Calculated properties

monoclinic As2Se3 (#14), In substituting for As (In_As), 4e Wyckoff site, 3 Se neighbours, mean distance 2.42 Å by hybrid DFT (HSE06) (remark: a lower state may be missing; a charge may not be stable) -> ε(0/-1) − E_v 1.91 eV, E_c − ε(0/-1) 0.14 eV
As in place of one Cu atom 4.1 Å below the Cu(111) surface by r2SCAN+rVV10 on rescaled rev-vdW-DF2 geometries (remark: the same calculation in rev-vdW-DF2 missed its lab check on pure metals) -> ΔE for host + AsH3(g) → host with As in place of one Cu + 3/2 H2(g) + Cu(s) -0.36 eV
Si₂Ge≡Si• defect at a HfO2/SiO2 dielectric on Si0.75Ge0.25(001) pseudomorphic to Si, 0.4 Å into the Si0.75Ge0.25 from interface 1, the upper (001) face of Si0.75Ge0.25 against SiO2, total charge 0, reaction: Si• + H2 → Si-H + H by DFT (r2SCAN) (remark: one path at one site in one model; the released atom ends up bonded, not free; the same calculation in HSE06 missed its lab check) -> E_IS − E(DB⁰) − E(H2, gas) -0.26 eV, energy of the separated products relative to the separated reactants 1.20 eV
Mo(110) slab with a p(2×1) array of O adatoms in threefold-coordinated hollows (½ monolayer), surface Mo atom (bonded to O and 10 Mo, and to F of the adsorbate; 1.1 Å below the adsorbate-free surface's top heavy atom; one of 2 alike) beside adsorbed atomic F, areal coverage of 0.89 per square nanometer by r2SCAN ΔSCF on r2SCAN+rVV10 geometries (remark: its lab check passed, but had no case like this) -> binding energy of the Mo 3d5/2 photoemission line (zero at the Fermi level, calibrated using one measured line) 228.14 eV, Mo 3d5/2 BE shift from the substrate signal 0.24 eV, initial-state contribution to the Mo 3d5/2 core-level shift relative to the substrate peak 0.39 eV, final-state (screening) contribution to the Mo 3d5/2 binding energy shift from the substrate line -0.15 eV
cubic Sc2O3 by rev-vdW-DF2 (remark: not checked against measurements) -> enthalpy of formation at 298 K from solid Sc and O2 gas at 1 bar (harmonic approximation) -3.732 eV atom⁻¹
benzotriazole adsorbed on α-cristobalite SiO2(101) with 2.4 OSiMe3 and 2.4 OH per nm², associative (non-dissociative) adsorption at 0.61 nm⁻² by rev-vdW-DF2//r2SCAN+rVV10 (remark: not checked against measurements; distant slab atoms move, so it may depend on the cell's size; one of several forms of this termination) -> adsorption energy (negative if bound) -0.97 eV
ZnGaInO4 (No. 10), technetium dopant on a gallium site, Ga and Zn ordered in rows, charge +2, spin 1, about Cs symmetry, nucleus: Zn with 4 O at 1.93 to 2.05 Å, 3.29 Å from the atom with the most spin, mean of 2 alike by r2SCAN on HSE06 geometries -> ⁶⁷Zn quadrupolar coupling constant C_Q 12.6 MHz, ∫(ρ↑ − ρ↓) dV over the atom's Voronoi cell 0.005 electrons
aqueous species Ce(C5H7O2)(H2O)7²⁺, tricapped trigonal prismatic, doublet, ligand bound by 2 carbonyl O; ligand, in any protonation state: acetylacetonate by ωB97M-V/SMD//B3LYP-D4 with no outer waters -> HOMO energy -8.784 eV, E_LUMO (possibly a diffuse state) 0.272 eV, continuum solvation energy -821.4 kJ mol⁻¹, μ about the COM 8.72 D
β-Si3N4, Si-on-N antisite defect (Si_N), global-minimum configuration found for each charge state by hybrid DFT (HSE06) (remark: not checked against measurements) -> relaxation volume of the defect with charge +1, electron chemical potential at the VBM 15.4 Å^3, relaxation volume for q = +1, E_F at the CBM 17.7 Å^3, gradient of formation energy against tensile biaxial strain, (001) plane, charge +1, p-type limit (E_F at VBM) -668 meV/%, strain coefficient of the formation energy for uniaxial stress along [100], tension positive, charge state q = +1, E_F = VBM -193 meV/%
ZnMe2 adsorbed on bare Si(100), with buckled dimers (p(2×2)), coverage 0.85 per nm², reacted: split into ZnCH3 (on Si) and CH3 (on Si), 1 Zn-C bond opened by rev-vdW-DF2//r2SCAN+rVV10 (remark: the same calculation in r2SCAN+rVV10 missed its lab check) -> adsorption energy with surface reaction, referenced to the gas-phase molecule (exothermic negative) -2.57 eV
amorphous indium-zinc oxide (5:1 In:Zn), O atom (bonded to 3 In at 2.04 to 2.10 Å), pristine structure from quench run 2 by LAK on r2SCAN geometries (remark: such values missed their lab check; a learned potential made the glass; the sign means little, as η is near 1) -> electric quadrupole coupling constant C_Q of the O-17 nucleus -4.29 MHz
elementary step BHCl2* + * → BCl2* + H* on Rh(211) by r2SCAN+rVV10//rev-vdW-DF2 (remark: the same calculation in rev-vdW-DF2 missed its lab check; the slab's lower magnetic state isn't used) -> E_a from the adsorbed reactant 0.13 eV, energy of the activated complex relative to the reactant in the gas phase -2.30 eV